{"formula": "tetragonal CaLa5", "sg": "P4/mmm", "case": "Hf at the Ca position (Hf_Ca), 1 out of 4", "xc": "r²SCAN+SOC", "DOS near E_F (about ±0.4 eV) [states/eV per atom]": 1.406}
{"formula": "tetragonal ZrAuGe2", "sg": "P4/mmm", "case": "neutral Ge antisite on the Au site (Ge_Au), 32-atom host supercell", "xc": "SG4", "DOS near E_F (about ±0.4 eV) [states/eV per atom]": 0.463}
{"formula": "yuanjiangite (AuSn)", "xc": "BEEF-vdW", "DOS near E_F (about ±0.4 eV) [states/eV per atom]": 0.341}
{"formula": "hexagonal Hf2GeN", "sg": "P6_3/mmc", "case": "C at the N position (C_N), 1 out of 8", "xc": "AM05", "DOS near E_F (about ±0.4 eV) [states/eV per atom]": 0.363}
{"formula": "Pd2AgB", "sg": "R3m", "case": "neutral N interstitial, 28-atom cell", "xc": "BEEF-vdW", "DOS near E_F (about ±0.4 eV) [states/eV per atom]": 0.251}
{"formula": "CaF2-type cobalt disilicide", "case": "Pt at the Si position (Pt_Si), 1 out of 16", "xc": "HSE03", "DOS near E_F (about ±0.4 eV) [states/eV per atom]": 0.284}
{"formula": "tetragonal La2HfRh4Ge3", "sg": "P-4m2", "case": "neutral vacant Rh site (Va_Rh) (site 2 of 3), 30-atom host supercell", "xc": "hybrid DFT (HSE06)", "DOS near E_F (about ±0.4 eV) [states/eV per atom]": 0.450}
{"formula": "A15 wolfram", "case": "Cr substitutional (Cr_W) (12-fold site), 1 out of 32", "xc": "DFT-PBEsol", "DOS near E_F (about ±0.4 eV) [states/eV per atom]": 0.467}
{"formula": "C15 TaV2", "sg": "Fd-3m", "case": "Cd at the Ta position (Cd_Ta), 1 out of 8", "xc": "DFT-PBEsol", "DOS near E_F (about ±0.4 eV) [states/eV per atom]": 1.019}
{"formula": "Zr3TaSe7Te", "sg": "Cm", "case": "neutral Zr interstitial, 36-atom cell", "xc": "rVV10", "DOS near E_F (about ±0.4 eV) [states/eV per atom]": 0.380}
{"formula": "monoclinic MgSc2TaN4", "sg": "P2/m", "case": "neutral vacant N site (Va_N) (next to 2 Mg, 3 Sc and 1 Ta), 32-atom host supercell", "xc": "DFT-PBEsol", "DOS near E_F (about ±0.4 eV) [states/eV per atom]": 0.193}
{"formula": "rhombohedral Y8CSe3S4", "sg": "R-3m", "case": "neutral vacant Y site (Va_Y) (next to 3 S and 3 Se), 32-atom host supercell", "xc": "DFT-PBEsol", "DOS near E_F (about ±0.4 eV) [states/eV per atom]": 0.333}